We ran DFT (r2SCAN) on Ti26La4N39 (No. 12) and found that its volume per atom is 12.4 Å³/atom.
When CsNaHf2Ta32Bi4 (P4mm) is calculated with r2SCAN+rVV10, the volume per atom is 20.2 Å³/atom.